Relaxed structures from a DFT study of acetylacetone (enol) adsorbed on β-Si3N4(0001) with 6.0 Cl and 6.0 NH per nm²

They can include metastable forms and reference structures, such as a clean host or a free molecule. Learned potentials proposed many of the starting structures, and made any amorphous part.

A slab (C5Cl9H35N60O2Si45), relaxed in r2SCAN+rVV10 with the first 60 atoms held:
156
Lattice="13.1581 0 0 -6.5791 11.3953 0 0 0 30" pbc="T T F"
H 10.907 0.976 5
H 6.859 1.361 5
H 1.971 1.461 5
H 4.328 4.775 5
H 0.28 5.159 5
H 8.55 5.26 5
H -2.251 8.573 5
H 6.859 8.957 5
H 1.971 9.058 5
H 4.546 1.866 5.36
H -0.657 2.727 5.36
H 9.268 3.005 5.359
H -2.033 5.664 5.36
H 5.922 6.525 5.36
H 2.689 6.803 5.359
H 4.546 9.463 5.36
H -0.657 10.323 5.36
H -3.89 10.602 5.359
N 8.772 0 6.197
Si 10.487 0.212 6.197
Si 7.731 1.379 6.197
Si 1.52 2.207 6.197
N -0.203 2.392 6.197
N 4.609 2.426 6.197
N 8.752 2.779 6.197
N 2.193 3.798 6.197
Si 3.908 4.011 6.197
Si 1.152 5.177 6.197
Si 8.099 6.006 6.197
N -1.97 6.225 6.197
N 6.376 6.191 6.197
N 2.173 6.577 6.197
N -4.386 7.597 6.197
Si -2.672 7.809 6.197
Si 7.731 8.975 6.197
Si 1.52 9.804 6.197
N -0.203 9.989 6.197
N 4.609 10.023 6.197
N -4.406 10.375 6.197
N 4.386 0 7.649
N 10.985 1.02 7.649
N 1.97 1.372 7.649
N 6.782 1.406 7.649
Si 5.059 1.591 7.649
Si -1.152 2.42 7.649
Si 9.251 3.586 7.649
N -2.193 3.799 7.649
N 4.406 4.818 7.649
N 0.203 5.205 7.649
N 8.549 5.171 7.649
Si -1.52 5.389 7.649
Si 5.427 6.218 7.649
Si 2.672 7.384 7.649
N 4.386 7.597 7.649
N -2.173 8.617 7.649
N 1.97 8.969 7.649
N 6.782 9.003 7.649
Si 5.059 9.188 7.649
Si -1.152 10.017 7.649
Si -3.908 11.183 7.649
N 8.772 0 9.105
Si 10.488 0.205 9.098
Si 7.735 1.384 9.099
Si 1.513 2.209 9.097
N -0.214 2.389 9.096
N 4.618 2.418 9.1
N 8.754 2.789 9.097
N 2.193 3.798 9.105
Si 3.91 4.003 9.099
Si 1.157 5.182 9.098
Si 8.092 6.008 9.098
N -1.961 6.217 9.097
N 6.364 6.187 9.098
N 2.176 6.588 9.098
N -4.386 7.597 9.105
Si -2.668 7.803 9.099
Si 7.737 8.981 9.098
Si 1.512 9.806 9.099
N -0.215 9.985 9.099
N 4.618 10.015 9.098
N -4.403 10.387 9.097
N 10.97 1.025 10.55
N 1.982 1.383 10.548
N 4.387 0 10.648
N 6.787 1.39 10.552
Si 5.07 1.588 10.562
Si -1.162 2.414 10.554
Si 9.248 3.597 10.556
N -2.194 3.799 10.642
N 4.389 4.823 10.552
N 0.207 5.187 10.55
N 8.562 5.182 10.55
Si -1.51 5.385 10.556
Si 5.418 6.211 10.558
Si 2.669 7.396 10.557
N 4.386 7.597 10.649
N -2.187 8.62 10.552
N 1.982 8.981 10.551
N 6.787 8.988 10.552
Si 5.07 9.184 10.558
Si -1.159 10.009 10.56
Si -3.908 11.194 10.557
N -0.144 2.399 11.916
N 4.578 2.479 11.929
N 8.726 2.724 11.92
N 6.438 6.191 11.922
N -2.001 6.274 11.922
N 2.14 6.523 11.921
N -0.141 9.992 11.926
N 4.582 10.077 11.923
N -4.432 10.321 11.922
Si 10.466 0.22 11.991
Si 7.738 1.356 11.995
Si 1.534 2.221 11.989
Si 3.886 4.018 11.995
Si 1.157 5.153 11.99
Si 8.117 6.021 11.992
Si -2.689 7.815 11.996
Si 7.74 8.953 11.99
Si 1.537 9.82 11.994
N 8.775 -0.001 12.059
N 2.193 3.796 12.063
N -4.384 7.596 12.061
H 4.593 1.96 12.799
H -0.602 2.653 12.782
H 9.18 2.991 12.784
H -2.006 5.744 12.784
H 5.98 6.45 12.786
H 2.601 6.784 12.784
H 4.565 9.544 12.783
H -0.596 10.26 12.791
H -3.949 10.566 12.778
Cl 10.97 1.1 13.796
Cl 2.016 1.338 13.789
Cl 6.735 1.355 13.795
Cl 4.384 4.91 13.793
Cl 0.148 5.149 13.802
Cl 8.624 5.146 13.797
Cl -2.189 8.698 13.79
Cl 2.054 8.944 13.796
Cl 6.727 8.951 13.8
H 4.739 1.179 15.891
O 4.471 2.166 16.043
H 2.382 3.853 16.041
H -4.351 9.435 16.026
O -2.058 11.102 15.975
C -3.138 11.069 16.617
C 3.335 2.092 16.698
C -3.772 9.741 16.902
C 2.794 0.873 17.037
C 2.695 3.4 16.986
H -3.001 8.989 17.061
H 3.417 4.078 17.444
H 1.859 0.831 17.575
H 1.827 3.288 17.631
H -4.447 9.784 17.756

A slab (C5Cl9H35N60O2Si45), relaxed in r2SCAN+rVV10 with the first 60 atoms held:
156
Lattice="13.1581 0 0 -6.5791 11.3953 0 0 0 30" pbc="T T F"
H 10.907 0.976 5
H 6.859 1.361 5
H 1.971 1.461 5
H 4.328 4.775 5
H 0.28 5.159 5
H 8.55 5.26 5
H -2.251 8.573 5
H 6.859 8.957 5
H 1.971 9.058 5
H 4.546 1.866 5.36
H -0.657 2.727 5.36
H 9.268 3.005 5.359
H -2.033 5.664 5.36
H 5.922 6.525 5.36
H 2.689 6.803 5.359
H 4.546 9.463 5.36
H -0.657 10.323 5.36
H -3.89 10.602 5.359
N 8.772 0 6.197
Si 10.487 0.212 6.197
Si 7.731 1.379 6.197
Si 1.52 2.207 6.197
N -0.203 2.392 6.197
N 4.609 2.426 6.197
N 8.752 2.779 6.197
N 2.193 3.798 6.197
Si 3.908 4.011 6.197
Si 1.152 5.177 6.197
Si 8.099 6.006 6.197
N -1.97 6.225 6.197
N 6.376 6.191 6.197
N 2.173 6.577 6.197
N -4.386 7.597 6.197
Si -2.672 7.809 6.197
Si 7.731 8.975 6.197
Si 1.52 9.804 6.197
N -0.203 9.989 6.197
N 4.609 10.023 6.197
N -4.406 10.375 6.197
N 4.386 0 7.649
N 10.985 1.02 7.649
N 1.97 1.372 7.649
N 6.782 1.406 7.649
Si 5.059 1.591 7.649
Si -1.152 2.42 7.649
Si 9.251 3.586 7.649
N -2.193 3.799 7.649
N 4.406 4.818 7.649
N 0.203 5.205 7.649
N 8.549 5.171 7.649
Si -1.52 5.389 7.649
Si 5.427 6.218 7.649
Si 2.672 7.384 7.649
N 4.386 7.597 7.649
N -2.173 8.617 7.649
N 1.97 8.969 7.649
N 6.782 9.003 7.649
Si 5.059 9.188 7.649
Si -1.152 10.017 7.649
Si -3.908 11.183 7.649
N 8.772 0 9.105
Si 10.488 0.205 9.098
Si 7.735 1.384 9.099
Si 1.513 2.209 9.097
N -0.214 2.389 9.096
N 4.618 2.418 9.1
N 8.754 2.789 9.097
N 2.193 3.798 9.105
Si 3.91 4.003 9.099
Si 1.157 5.182 9.098
Si 8.092 6.008 9.098
N -1.961 6.217 9.097
N 6.364 6.187 9.098
N 2.176 6.588 9.098
N -4.386 7.597 9.105
Si -2.669 7.803 9.098
Si 7.736 8.981 9.098
Si 1.512 9.806 9.098
N -0.215 9.985 9.098
N 4.618 10.015 9.098
N -4.403 10.386 9.097
N 10.97 1.024 10.55
N 1.982 1.383 10.548
N 4.387 0 10.648
N 6.787 1.39 10.553
Si 5.07 1.588 10.563
Si -1.161 2.414 10.554
Si 9.249 3.596 10.556
N -2.194 3.798 10.642
N 4.388 4.824 10.552
N 0.207 5.188 10.55
N 8.562 5.182 10.55
Si -1.51 5.384 10.555
Si 5.418 6.211 10.558
Si 2.669 7.395 10.557
N 4.385 7.597 10.649
N -2.187 8.62 10.551
N 1.982 8.98 10.551
N 6.787 8.987 10.552
Si 5.07 9.184 10.558
Si -1.159 10.01 10.559
Si -3.908 11.194 10.557
N -0.143 2.398 11.917
N 4.577 2.479 11.928
N 8.727 2.724 11.92
N 6.438 6.192 11.922
N -2.001 6.273 11.921
N 2.14 6.524 11.922
N -0.142 9.991 11.925
N 4.582 10.077 11.923
N -4.432 10.321 11.922
Si 10.466 0.22 11.992
Si 7.737 1.357 11.996
Si 1.535 2.221 11.989
Si 3.887 4.018 11.996
Si 1.157 5.153 11.99
Si 8.116 6.02 11.992
Si -2.69 7.813 11.993
Si 7.74 8.953 11.99
Si 1.537 9.82 11.994
N 8.774 -0.001 12.06
N 2.193 3.797 12.062
N -4.385 7.595 12.061
H 4.603 1.967 12.803
H -0.601 2.652 12.783
H 9.179 2.992 12.785
H -2.007 5.743 12.783
H 5.978 6.442 12.788
H 2.605 6.781 12.783
H 4.565 9.544 12.784
H -0.596 10.265 12.788
H -3.955 10.571 12.78
Cl 10.971 1.099 13.797
Cl 2.019 1.339 13.79
Cl 6.732 1.367 13.795
Cl 4.384 4.907 13.794
Cl 0.147 5.149 13.801
Cl 8.623 5.146 13.798
Cl -2.187 8.693 13.791
Cl 2.051 8.944 13.797
Cl 6.729 8.952 13.8
H 4.716 0.662 15.904
H -4.222 9.369 15.977
O -2.161 11.068 16.006
O 4.549 2.123 16.058
H 2.29 3.821 16.065
C 3.452 2.164 16.67
C -3.297 11.144 16.663
C -3.958 9.841 16.926
C 2.767 0.969 17.039
C 2.836 3.499 16.958
H 3.616 4.235 17.148
H -3.262 9.169 17.433
H -4.857 9.963 17.526
H 1.826 1.016 17.566
H 2.134 3.459 17.79

A slab (C5Cl9H35N60O2Si45), relaxed in r2SCAN+rVV10 with the first 60 atoms held:
156
Lattice="13.1581 0 0 -6.5791 11.3953 0 0 0 30" pbc="T T F"
H 10.907 0.976 5
H 6.859 1.361 5
H 1.971 1.461 5
H 4.328 4.775 5
H 0.28 5.159 5
H 8.55 5.26 5
H -2.251 8.573 5
H 6.859 8.957 5
H 1.971 9.058 5
H 4.546 1.866 5.36
H -0.657 2.727 5.36
H 9.268 3.005 5.359
H -2.033 5.664 5.36
H 5.922 6.525 5.36
H 2.689 6.803 5.359
H 4.546 9.463 5.36
H -0.657 10.323 5.36
H -3.89 10.602 5.359
N 8.772 0 6.197
Si 10.487 0.212 6.197
Si 7.731 1.379 6.197
Si 1.52 2.207 6.197
N -0.203 2.392 6.197
N 4.609 2.426 6.197
N 8.752 2.779 6.197
N 2.193 3.798 6.197
Si 3.908 4.011 6.197
Si 1.152 5.177 6.197
Si 8.099 6.006 6.197
N -1.97 6.225 6.197
N 6.376 6.191 6.197
N 2.173 6.577 6.197
N -4.386 7.597 6.197
Si -2.672 7.809 6.197
Si 7.731 8.975 6.197
Si 1.52 9.804 6.197
N -0.203 9.989 6.197
N 4.609 10.023 6.197
N -4.406 10.375 6.197
N 4.386 0 7.649
N 10.985 1.02 7.649
N 1.97 1.372 7.649
N 6.782 1.406 7.649
Si 5.059 1.591 7.649
Si -1.152 2.42 7.649
Si 9.251 3.586 7.649
N -2.193 3.799 7.649
N 4.406 4.818 7.649
N 0.203 5.205 7.649
N 8.549 5.171 7.649
Si -1.52 5.389 7.649
Si 5.427 6.218 7.649
Si 2.672 7.384 7.649
N 4.386 7.597 7.649
N -2.173 8.617 7.649
N 1.97 8.969 7.649
N 6.782 9.003 7.649
Si 5.059 9.188 7.649
Si -1.152 10.017 7.649
Si -3.908 11.183 7.649
N 8.771 0 9.105
Si 10.488 0.205 9.098
Si 7.735 1.384 9.099
Si 1.513 2.208 9.099
N -0.214 2.388 9.097
N 4.618 2.418 9.099
N 8.754 2.79 9.097
N 2.193 3.798 9.104
Si 3.91 4.003 9.099
Si 1.157 5.182 9.098
Si 8.091 6.008 9.098
N -1.963 6.217 9.096
N 6.364 6.187 9.098
N 2.176 6.588 9.098
N -4.386 7.597 9.105
Si -2.67 7.802 9.097
Si 7.736 8.982 9.099
Si 1.512 9.807 9.098
N -0.215 9.986 9.098
N 4.617 10.015 9.098
N -4.404 10.387 9.1
N 0.206 5.19 10.549
N -2.189 8.622 10.548
N 4.385 0.001 10.648
N 10.968 1.025 10.55
N 1.982 1.384 10.552
N 6.786 1.392 10.552
Si 5.069 1.588 10.56
Si -1.16 2.413 10.556
Si 9.249 3.597 10.556
N -2.193 3.797 10.643
N 4.389 4.823 10.551
N 8.562 5.182 10.55
Si -1.51 5.384 10.554
Si 5.419 6.21 10.557
Si 2.669 7.396 10.558
N 4.386 7.596 10.649
N 1.981 8.981 10.551
N 6.786 8.986 10.551
Si 5.07 9.184 10.557
Si -1.161 10.011 10.557
Si -3.911 11.194 10.562
N -0.144 2.397 11.92
N 4.576 2.478 11.926
N 8.725 2.727 11.922
N 6.438 6.188 11.921
N -2.006 6.273 11.916
N 2.14 6.526 11.923
N -0.144 9.992 11.923
N 4.577 10.077 11.921
N -4.437 10.322 11.929
Si 10.464 0.22 11.991
Si 7.734 1.361 11.996
Si 1.535 2.224 11.995
Si 3.885 4.017 11.994
Si 1.155 5.155 11.991
Si 8.117 6.022 11.99
Si -2.691 7.814 11.989
Si 7.735 8.953 11.994
Si 1.535 9.823 11.99
N 8.772 0.002 12.06
N 2.192 3.801 12.059
N -4.385 7.598 12.063
H 4.572 1.95 12.791
H -0.602 2.655 12.784
H 9.187 2.987 12.784
H -1.996 5.749 12.782
H 5.982 6.459 12.783
H 2.61 6.777 12.783
H 4.582 9.55 12.785
H -0.597 10.289 12.779
H -3.994 10.593 12.799
Cl 10.968 1.097 13.797
Cl 6.72 1.349 13.791
Cl 2.037 1.357 13.795
Cl 4.385 4.903 13.796
Cl 0.142 5.152 13.796
Cl 8.624 5.151 13.802
Cl -2.171 8.674 13.79
Cl 2.046 8.946 13.798
Cl 6.711 8.937 13.791
H -3.4 11.076 15.867
O 4.569 0.183 15.951
O -4.15 10.377 16.024
H 0.539 10.408 16.003
H 8.52 7.729 16.064
C -1.475 10.652 16.613
C -3.558 9.422 16.702
C -0.005 10.726 16.897
C -4.411 8.245 17.001
H 6.86 0.363 17.098
C -2.229 9.526 17.05
H 7.797 8.571 17.426
H -1.755 8.73 17.605
H -3.917 7.553 17.678
H 0.289 10.081 17.723

A slab (C5Cl9H35N60O2Si45), relaxed in r2SCAN+rVV10 with the first 60 atoms held:
156
Lattice="13.1581 0 0 -6.5791 11.3953 0 0 0 30" pbc="T T F"
H 10.907 0.976 5
H 6.859 1.361 5
H 1.971 1.461 5
H 4.328 4.775 5
H 0.28 5.159 5
H 8.55 5.26 5
H -2.251 8.573 5
H 6.859 8.957 5
H 1.971 9.058 5
H 4.546 1.866 5.36
H -0.657 2.727 5.36
H 9.268 3.005 5.359
H -2.033 5.664 5.36
H 5.922 6.525 5.36
H 2.689 6.803 5.359
H 4.546 9.463 5.36
H -0.657 10.323 5.36
H -3.89 10.602 5.359
N 8.772 0 6.197
Si 10.487 0.212 6.197
Si 7.731 1.379 6.197
Si 1.52 2.207 6.197
N -0.203 2.392 6.197
N 4.609 2.426 6.197
N 8.752 2.779 6.197
N 2.193 3.798 6.197
Si 3.908 4.011 6.197
Si 1.152 5.177 6.197
Si 8.099 6.006 6.197
N -1.97 6.225 6.197
N 6.376 6.191 6.197
N 2.173 6.577 6.197
N -4.386 7.597 6.197
Si -2.672 7.809 6.197
Si 7.731 8.975 6.197
Si 1.52 9.804 6.197
N -0.203 9.989 6.197
N 4.609 10.023 6.197
N -4.406 10.375 6.197
N 4.386 0 7.649
N 10.985 1.02 7.649
N 1.97 1.372 7.649
N 6.782 1.406 7.649
Si 5.059 1.591 7.649
Si -1.152 2.42 7.649
Si 9.251 3.586 7.649
N -2.193 3.799 7.649
N 4.406 4.818 7.649
N 0.203 5.205 7.649
N 8.549 5.171 7.649
Si -1.52 5.389 7.649
Si 5.427 6.218 7.649
Si 2.672 7.384 7.649
N 4.386 7.597 7.649
N -2.173 8.617 7.649
N 1.97 8.969 7.649
N 6.782 9.003 7.649
Si 5.059 9.188 7.649
Si -1.152 10.017 7.649
Si -3.908 11.183 7.649
N 8.772 0 9.105
Si 10.489 0.205 9.099
Si 7.736 1.383 9.097
Si 1.512 2.209 9.098
N -0.215 2.389 9.098
N 4.617 2.419 9.097
N 8.755 2.79 9.097
N 2.193 3.799 9.105
Si 3.91 4.004 9.098
Si 1.157 5.183 9.098
Si 8.091 6.008 9.098
N -1.961 6.217 9.097
N 6.364 6.187 9.099
N 2.177 6.588 9.098
N -4.386 7.597 9.105
Si -2.67 7.802 9.098
Si 7.735 8.981 9.099
Si 1.513 9.805 9.099
N -0.214 9.985 9.097
N 4.618 10.015 9.099
N -4.404 10.386 9.097
N 1.982 1.383 10.55
N 6.785 1.39 10.549
N 4.391 4.822 10.55
N 4.386 -0.001 10.643
N 10.968 1.024 10.552
Si 5.069 1.586 10.554
Si -1.162 2.412 10.558
Si 9.248 3.598 10.556
N -2.194 3.799 10.648
N 0.207 5.189 10.551
N 8.561 5.183 10.55
Si -1.51 5.387 10.557
Si 5.421 6.21 10.562
Si 2.671 7.396 10.559
N 4.387 7.596 10.649
N -2.189 8.622 10.55
N 1.981 8.98 10.551
N 6.787 8.988 10.552
Si 5.07 9.184 10.56
Si -1.16 10.009 10.556
Si -3.908 11.193 10.555
N -0.143 2.39 11.922
N 4.575 2.475 11.919
N 8.72 2.724 11.92
N 6.437 6.187 11.931
N -1.998 6.28 11.922
N 2.146 6.522 11.925
N -0.144 9.992 11.921
N 4.574 10.074 11.925
N -4.43 10.321 11.919
Si 10.463 0.218 11.994
Si 7.735 1.355 11.989
Si 1.535 2.221 11.991
Si 3.885 4.014 11.989
Si 1.159 5.154 11.99
Si 8.117 6.021 11.995
Si -2.695 7.818 11.992
Si 7.736 8.956 11.996
Si 1.535 9.817 11.996
N 8.77 0 12.061
N 2.191 3.796 12.058
N -4.387 7.597 12.062
H 4.569 1.945 12.781
H -0.602 2.646 12.788
H 9.181 2.986 12.782
H -2.021 5.745 12.781
H 5.987 6.466 12.794
H 2.61 6.785 12.786
H 4.564 9.544 12.788
H -0.603 10.245 12.786
H -3.975 10.587 12.783
Cl 10.962 1.102 13.797
Cl 2.046 1.349 13.797
Cl 6.724 1.359 13.799
Cl 4.384 4.881 13.793
Cl 0.144 5.147 13.798
Cl 8.657 5.139 13.787
Cl -2.192 8.696 13.798
Cl 2.053 8.947 13.792
Cl 6.725 8.974 13.791
H 5.743 7.193 15.833
O 4.339 7.703 15.886
H 1.797 6.47 15.959
O 6.48 6.495 16.023
H 6.98 3.864 16.157
C 3.796 6.8 16.572
C 5.875 5.567 16.726
C 2.322 6.876 16.83
H 2.017 7.916 16.94
C 6.722 4.4 17.076
C 4.544 5.687 17.057
H 7.659 4.739 17.522
H 4.061 4.91 17.631
H 2.024 6.295 17.702
H 6.212 3.719 17.753
